First-principles data

compound; symmetry; theory; result; measured
CaGa2BiAs; P21/m; r2SCAN+rVV10; "calculated density 5.95 g/cm^3; formation energy with respect to competing phases 45 meV per atom; atomisation energy per atom 3.32 eV atom⁻¹; N(EF) 0.01 per eV per atom"; -
Co2Ni4Si3; Pnma; r2SCAN meta-GGA; "shear modulus of elasticity 86.9 GPa; Young's modulus E 229 GPa"; -
Mn2GaN; P63/mmc; GGA-PBEsol; "shear modulus of elasticity 95 GPa; Young's modulus E 245 GPa"; -
NiTiB6N6F6; P-3; HSE06 hybrid DFT; calculated band gap 1.69 eV; -
Ba2CrS4; Pnma; HSE06 hybrid DFT; "largest atom-resolved magnetic moment 1.89 μB; μ0M 0.00 T; energy of the lowest non-ferromagnetic order relative to the ferromagnetic state -1 meV per magnetic atom"; -
PdHf2O5; P21/c; r2SCAN meta-GGA; enthalpy of formation -2.84 eV atom⁻¹; -
spinel magnesium manganite; I41/amd; r2SCAN+U; magnetic moment per atom 0.00 Bohr magnetons per atom; MgMn2O4 (phase not stated): saturation moment per atom 0.029 μB (4.2 K, approximate)
rock-salt strontium oxide; -; r2SCAN meta-GGA; enthalpy of formation -2.98 eV atom⁻¹; formation enthalpy -592 kJ/mol (298 K)